Simulation summary

Q: What does rVV10 give for the Ta_Ti defect in Ti2NbSn (space group P4/mmm, #123) (substitution level 1/16)?
A: The DOS within ~0.4 eV of EF is 0.859 states/eV per atom.

Task: estimate the vdW-DF3-opt2 result for Ba4SrInAl5 (space group P-6m2).
Answer: DOS within ~0.4 eV of EF 0.669 states/eV per atom

Q: What does r2SCAN give for a neutral Ti vacancy in Ti2VGe6 (space group C222) (36-atom cell)?
A: The DOS within ~0.4 eV of EF is 0.425 states/eV per atom.

Task: estimate the r2SCAN result for the Sb_Cr defect in WCr4Ga (space group F-43m, #216) (substitution level 1/16).
Answer: DOS within ~0.4 eV of EF 0.612 states/eV per atom

Task: estimate the HSEsol result for the Pt_Pd defect in TiPdTe4 (space group P-3m1, #164) (substitution level 1/4).
Answer: DOS within ~0.4 eV of EF 0.400 states/eV per atom

Q: What does SOGGA give for the Ni_Co defect (site 3 of 3) in Co3PtAl4 (space group P4/mmm, #123) (substitution level 1/12)?
A: The DOS within ~0.4 eV of EF is 0.508 states/eV per atom.

Task: estimate the HSE06 result for the Fe_Pt defect (next to 12 Pt) in CrPt7 (space group Fm-3m, #225) (3.57% Fe doping).
Answer: DOS within ~0.4 eV of EF 0.673 states/eV per atom and largest local magnetic moment (spin contribution) 3.927 μ_B

Task: estimate the HSE06 result for Rh2Pd (space group I4/mmm, #139).
Answer: DOS within ~0.4 eV of EF 1.114 states/eV per atom

Task: estimate the LDA result for CaRu2Ga3 (space group Cmcm, #63).
Answer: DOS within ~0.4 eV of EF 0.572 states/eV per atom

Q: What does optPBE-vdW give for orthorhombic cobalt diselenide?
A: The DOS within ~0.4 eV of EF is 0.741 states/eV per atom.

Task: estimate the r2SCAN result for the B_C defect in Ti2TlC MAX phase (substitution level 1/8).
Answer: DOS within ~0.4 eV of EF 0.377 states/eV per atom

Q: What does HISS give for Pd4BiP (space group Cm, #8)?
A: The DOS within ~0.4 eV of EF is 0.253 states/eV per atom.

Q: What does SOGGA give for the Mn_Nb defect (12-fold site) in Nb3B2 (space group P4/mbm, #127) (4.17% Mn doping)?
A: The DOS within ~0.4 eV of EF is 0.333 states/eV per atom.

Task: estimate the HSE06 result for Ag substituting for Pd (14-fold site) in Pd3Si (space group I-4) (4.17% Ag).
Answer: DOS within ~0.4 eV of EF 0.311 states/eV per atom

Task: estimate the mBEEF result for the Li_W defect in WAl5 (space group P6322, #182) (substitution level 1/8).
Answer: DOS within ~0.4 eV of EF 0.231 states/eV per atom

Task: estimate the WC result for Y8FeGa2 (space group C2/m, #12).
Answer: DOS within ~0.4 eV of EF 1.022 states/eV per atom